First-principles data

SnSiO4 (I41/amd) by r2SCAN -> mass per unit volume 5.52 g/cm3, signed distance to the hull of all other phases (positive above) 147 meV/atom, cohesive energy E_c 5.51 eV per atom
Sr2Mg3AgAs4 (P3m1) by r2SCAN -> mass per unit volume 4.40 g/cm3, signed distance to the hull of all other phases (positive above) 48 meV/atom, cohesive energy E_c 3.27 eV per atom, density of states at the Fermi level 0.27 per eV per atom